crystal, symmetry, case, method, relaxation volume Ω_rel of an interstitial neon atom [Å³], ΔM_tot of the cell on adding one Ne atom [Bohr magnetons]
YTa3N6, #11, Ne interstitial, r2SCAN, 24.5, 0.00
Co8Ni3, #12, Ne interstitial, r2SCAN, 19.0, 0.95
Fe7Ni2, #164, Ne interstitial, r2SCAN, 19.7, 0.10
ZrAl3-type MgPd3, -, Ne interstitial, r2SCAN, 18.7, 0.00